With DFT-PBEsol, we obtain for HgZnS2 in P63mc a conduction-band effective mass of 0.06 mₑ.
With DFT-PBE, we obtain for 4H-SiC in P63mc (+0.8% biaxial strain in the (11-20) plane) a conduction-band effective mass of 0.35 mₑ. Experiment gives unstrained SiC (4H, P63mc) an electron mass of 0.36 m_e (conductivity).
With r2SCAN+rVV10, we obtain for AlBN<sub>2</sub> in Pmm2, orthorhombic (P = 1.5 GPa) a conduction-band effective mass of 0.48 mₑ.
With DFT-PBE, we obtain for CuBiS<sub>2</sub> in Pnma, orthorhombic (+1.2% biaxial strain parallel to (001)) a conduction-band effective mass of 0.39 mₑ.
With GLLB-SC, we obtain for GeSiO4 in Cmmm (at 6 GPa) a conduction-band effective mass of 0.38 mₑ.
With PBE+D3(BJ), we obtain for alpha-gallium(III) nitride (under biaxial strain of +1.5% in the (0001) plane, other dimensions fixed) a conduction-band effective mass of 0.14 mₑ. Measurements on unstrained GaN (wurtzite, P63mc) find an electron mass of 0.2 m_e (300 K).
Calculations on InGa2N3 in Cm (+3% biaxial strain in the (001) plane, other dimensions held) with DFT-PBEsol yield a conduction-band effective mass of 0.07 mₑ.
Calculations on GaInO<sub>3</sub> in R3c, rhombohedral with DFT (LDA) yield a conduction-band effective mass of 0.16 mₑ.
Calculations on SnPtS<sub>4</sub> in P2/m, monoclinic with r2SCAN+D3(BJ) yield a conduction-band effective mass of 0.50 mₑ.
With DFT-PBEsol, we obtain for C3Si3N8 in R3 a conduction-band effective mass of 2.10 mₑ.
Calculations on SnZr<sub>2</sub>O<sub>6</sub> in C2, monoclinic with DFT (LDA) yield a conduction-band effective mass of 0.87 mₑ.
Calculations on a nanosheet of SnScSbTe<sub>4</sub> with revTPSS yield a conduction-band effective mass of 0.19 mₑ.